First-principles data

Calculations on holes in Ba₂ZnUO₆ (Fm3̄m) with HSE06 + spin-orbit coupling yield a Seebeck coefficient at 300 K and a carrier concentration of 1e+18 cm⁻³ of 666 uV/K, a Seebeck coefficient at 300 K and a carrier concentration of 1e+19 cm⁻³ of 468 uV/K, a Seebeck coefficient at 300 K and a carrier concentration of 1e+20 cm⁻³ of 274 uV/K and a Seebeck coefficient at 300 K and a carrier concentration of 1e+21 cm⁻³ of 113 uV/K.